Calculated properties

[revPBE+D3(BJ)] antimony telluride (Sb2Te3), isolated sheet, in-plane ε_xx = ε_yy = +1%: theoretical minimum vertical band gap = 0.917 eV